compound & symmetry & system & theory & result \\
\hline
BiSc15W16N48 & R3 & - & r2SCANh & magnetization M 0.00 μB per atom \\
ZnGaAlO₄ & #63 & - & DFT (r2SCAN) & ρ_calc 5.25 g/cm³; E_compound − E_competing phases 145 meV per atom; cohesive energy (E_coh) 5.06 eV per atom \\
MgPd₆Sb & #225 & - & DFT (r2SCAN) & magnetization M 0.00 μB per atom \\
CuSbSe & Pnma & (201) surface & r2SCAN+rVV10 & electron work function 4.57 eV \\
MgIn₂S₄ & #12 & - & r2SCAN+rVV10 & Debye average elastic wave velocity (vm) 3.20 km/s; highest acoustic velocity v_max over all propagation directions 5.58 km/s; minimum sound velocity over all directions 2.49 km/s; polycrystalline acoustic impedance 21.2 MRayl; Cahill minimum thermal conductivity κ_min at room temperature 0.72 W/(m·K) \\
KCuIn₂Se₄ & #63 & (001) slab & r2SCAN+rVV10 & specific surface energy 0.31 J/m^2 \\
Fe2CoGe & Pmmn & (100) surface & DFT (r2SCAN) & specific surface energy 1.49 J/m^2 \\
Hf₂ReGa & #123 & - & DFT (r2SCAN) & lowest antisite pair formation energy 0.55 eV \\